formula & space group & method & result & experiment \\
\hline
sphalerite (zinc(II) sulfide) & - & r2SCAN+rVV10 & mean linear thermal expansion at 300 K in the full quasi-harmonic approximation by r2SCAN 6.7 10⁻⁶/K; share of the positive part of the expansion at 300 K that modes with a negative Grüneisen parameter cancel, by r2SCAN 12 %; adiabatic warming under pressure at 300 K by r2SCAN with dispersion forces 3.07 K/GPa & linear thermal expansion coefficient 6.6 10⁻⁶/K (zinc blende, 298 K) \\
HfSnO4 & Cmmm & DFT-r2SCAN & mean linear thermal expansion at 300 K in the full quasi-harmonic approximation by r2SCAN 3.3 10⁻⁶/K; share of the positive part of the expansion at 300 K that modes with a negative Grüneisen parameter cancel, by r2SCAN 12 %; lowest thermal expansion in any direction at 300 K by r2SCAN 2.1 10⁻⁶/K; highest thermal expansion in any direction at 300 K by r2SCAN 4.9 10⁻⁶/K & - \\
Tb4Bi3 & I-43d & r2SCAN+rVV10 & mean linear thermal expansion at 300 K in the full quasi-harmonic approximation by r2SCAN 13.3 10⁻⁶/K; share of the positive part of the expansion at 300 K that modes with a negative Grüneisen parameter cancel, by r2SCAN with dispersion forces 0.00 %; thermal pressure coefficient with every mode excited by r2SCAN with dispersion forces 2.33 MPa/K & - \\
Sc3InO & Pm-3m & r2SCAN+rVV10 & mean linear thermal expansion at 300 K in the full quasi-harmonic approximation by r2SCAN 12.0 10⁻⁶/K; share of the positive part of the expansion at 300 K that modes with a negative Grüneisen parameter cancel, by r2SCAN 0.00 % & - \\
ordered GeTe0.875S0.125 & R3m & r2SCAN+rVV10 & mean linear thermal expansion at 300 K in the full quasi-harmonic approximation by r2SCAN 15.5 10⁻⁶/K; share of the positive part of the expansion at 300 K that modes with a negative Grüneisen parameter cancel, by r2SCAN 2 % & - \\
La2Ga2Pb3 & C2/m & DFT-r2SCAN & mean linear thermal expansion at 300 K in the full quasi-harmonic approximation by r2SCAN 17.6 10⁻⁶/K; share of the positive part of the expansion at 300 K that modes with a negative Grüneisen parameter cancel, by r2SCAN 0.00 % & - \\